First-principles data

## amorphous SiO2 with 4.1 OH per nm², N atom (in C7H11NZr; bonded to 2 C and Zr; accepting an H bond from O) of the adsorbed product of the step O-H* + O-Zr(C5H5)(NMe2)2* → (O)2Zr(C5H5)(NMe2)* + HNMe2 (earlier: ZrCp(NMe2)3 binds at O-H and loses NMe2 as HNMe2), coverage 0.69 per nm²
HSE06 ΔSCF on r²SCAN+rVV10 geometries results
remark: not checked against measurements; one small patch, and a learned potential made the glass; the surface is metastable, as it has a lower form; the product may have lower forms
N 1s core-level shift (CLS) vs. gas-phase CpZr(NMe2)3 N bonded to 2 C and Zr, mean of 3 alike atoms: 1.12 eV

## bixbyite indium oxide, (N_O–Ti_In) defect complex, charge 0, on the In site with 6 O at 2.13 to 2.23 Å, atom: N with 1 Ti at 1.86 Å and 3 In at 2.22 to 2.25 Å, part of the defect
r²SCAN ΔSCF results
remark: such values missed their lab check
N 1s core-level shift with respect to N_O in the -1 charge state: 0.64 eV
initial-state term of ΔE_B(N 1s) (reference: N on the O site, defect charge -1): 0.60 eV
final-state relaxation contribution to the N 1s BE shift (reference: N on the O sublattice at charge -1): 0.04 eV